Simulation summary

## CuZn7Be7InS16 (R3m)
r2SCAN meta-GGA results
shear modulus μ: 43 GPa
E-modulus: 110 GPa

## YZr2 (P6/mmm)
r2SCAN meta-GGA results
shear modulus μ: 46 GPa
E-modulus: 115 GPa

## BaIrAs2 (Cmcm)
GGA-PBEsol results
shear modulus μ: 36 GPa
E-modulus: 95 GPa

## NaTh2Ga2Ge2N2 (P-3m1)
r2SCAN meta-GGA results
shear modulus μ: 25 GPa
E-modulus: 65 GPa